Simulation summary

compound; symmetry; system; functional; remark; result
Ag2LiAsSe4; I-4; -; HSEsol; -; volume 24 Å³/atom
trigonal ordered AlAs0.25P0.75; P3m1; -; GGA-PBEsol; -; formation energy -0.5 eV/atom
cubic Cs2SrOsO6; Fm-3m; -; GGA-PBEsol; -; volume 16 Å³/atom
orthorhombic Cu2SiTe3; Imm2; -; r²SCAN; -; formation energy -0.1 eV/atom
Ag2InGaTeSe3; P1; -; r2SCAN-L; -; volume 28 Å³/atom
tetragonal BaSrLaCa3; I4/mmm; -; AM05; doubtful: it includes the strain energy of another functional's geometry; energy of mixing from BaSr2Ca3 and BaLa2Ca3 in the P4/mmm structure 26.64 meV/atom
NiSbTe; P3m1; -; rVV10; -; lowest optical phonon at the zone centre (negative if imaginary) 89.05 cm⁻¹
orthorhombic AgHS; Aem2; biaxially strained by +1.5% in the (100) plane, cell otherwise fixed; HSE06+D3; without LO-TO splitting; highest zone-center phonon 2582 cm-1
trigonal Cu2ZrP2; P-3m1; +1.5% [0001] uniaxial strain; DFT-LDA; -; "density of states within about 0.2 eV of the Fermi level 0.149 states/eV per atom; energy relative to the unstrained cell 2.151 meV/atom; uniaxial stress, positive in tension 2.976 GPa"
cubic MnCoTe; F-43m; -3% [111] uniaxial strain; r²SCAN; -; "lattice constant a 5.824 Å; density 8.128 g/cm³; mean distance to the nearest neighbour 2.480 Å; shortest distance from Mn to its first shell of neighbours 2.476 Å; longest distance from Mn to its first shell of neighbours 2.537 Å; mean transverse strain 0.918 %"
PbZn3Se2Te2; Cm; -; DFT-LDA; -; formation energy -0.3 eV/atom
hexagonal NaAlPH; P6_3mc; -; GGA-PBEsol; without LO-TO splitting; highest zone-center phonon 1605 cm-1
tetragonal CaYTiPt2; I-4m2; in the CaScTiPt2 lattice; HSE; -; calculated band gap 0.0 eV
monoclinic NiPSe3; C2/m; biaxially strained by +3.6% in the (001) plane, cell otherwise fixed; r2SCAN+rVV10; not the ground state; magnetic moment 0.4 μB/atom
rhombohedral SrTiF6; R-3m; -; SevenNet-0 (machine-learned potential); -; "elastic constant C11 67.69 GPa; elastic constant C12 65.49 GPa; elastic constant C13 35.72 GPa; elastic constant C33 111.6 GPa; elastic constant C44 11.69 GPa"
Ca5As7P; Cm; -; LAK; doubtful: it includes the strain energy of another functional's geometry; energy of mixing from Ca5P8 and Ca5As8 in the C2/m structure 0.642 meV/atom
trigonal W3VSi2C6; P3m1; pressurized to 2.5 GPa; GGA-PBEsol; -; volume 11 Å³/atom
tetragonal Hf2Te; I4/mmm; -; TM; -; formation energy -0.4 eV/atom
rhombohedral Hf2CrMn3; R-3m; -; MACE-MPA-0 (machine-learned potential); -; "elastic constant C44 47.99 GPa; Poisson's ratio (Hill average) 0.357; longitudinal speed of sound in a polycrystal 4.881 km/s; transverse speed of sound in a polycrystal 2.305 km/s; elastic Debye temperature 316.1 K"
monoclinic HfNbTa2C4; P2/m; -; GGA-PBEsol; -; bulk modulus 314 GPa
Sc4GeSe2S; P2/m; -; r²SCAN; -; "lattice constant a 6.613 Å; lattice constant b 3.821 Å; lattice constant c 6.690 Å; density 4.606 g/cm³; mean distance to the nearest neighbour 2.674 Å; β of the conventional cell 109.3 °"
rhombohedral AuAgCl6; R-3; -; GGA-PBEsol; doubtful; electron effective mass 0.54 m_e
tetragonal NaAgAl2S4; I-4; -; MACE-MPA-0+D3(BJ) (machine-learned potential); -; "shear modulus (Hill average) 16.07 GPa; Young's modulus (Hill average) 43.90 GPa; elastic constant C11 88.25 GPa; elastic constant C12 47.97 GPa; elastic constant C13 48.43 GPa; elastic constant C33 51.70 GPa"
Sr2IrRuFe2Ge4; C222; -; PET-OMat-S (machine-learned potential); without LO-TO splitting; highest zone-center phonon 285 cm-1
rhombohedral AlYO3; R-3; -; GGA-PBEsol; -; "hole mass (harmonic mean over directions) 1.650 m_e; shear modulus (Hill average) 70.28 GPa; Young's modulus (Hill average) 186.4 GPa; elastic constant C11 304.2 GPa; elastic constant C12 159.1 GPa"
orthorhombic NbRu3RhAl3; Amm2; -; BLYP; -; volume 15 Å³/atom
Rb2NaP; P63/mmc; +1.5% biaxial strain in the (0001) plane, other dimensions held; PET-OMAD-S (machine-learned potential); -; "energy relative to the unstrained cell 1.895 meV/atom; mean in-plane stress, positive in tension 0.576 GPa"
tetragonal CuHg2AlS4; I-42m; -; TM; -; calculated band gap 0.4 eV
orthorhombic Nb3V2Zn; Cmmm; -; GGA-PBEsol; -; "longitudinal speed of sound in a polycrystal 5.445 km/s; transverse speed of sound in a polycrystal 2.348 km/s; elastic Debye temperature 317.7 K"
BaSrOsH6; F-43m; -; GGA-PBEsol; -; bulk modulus 50 GPa
yavapaiite-type BaZrP2O8; -; -; r²SCAN; -; volume 15 Å³/atom
InGa5Bi6; P3m1; at 8 GPa; r2SCAN+rVV10; -; volume 29 Å³/atom